Computed values

| crystal | space group | theory | remark | relative total energy (P21/m phase taken as zero) [meV per atom] |
|---|---|---|---|---|
| Pu | Fm-3m | MACE-MPA-0 (machine-learned potential) | not the ground state | 235.0 |
| SrScAgTe3 | Cmcm | HSE06 | doubtful: it includes the strain energy of another functional's geometry | 32.82 |
| AuAg | Pm-3m | PET-MAD-S 1.6 (machine-learned potential) | - | 33.42 |
| CsRbAgBi | Amm2 | optB88-vdW | - | 9.02 |
| AlSBr | R3m | r²SCAN+D3(BJ) | - | 8.03 |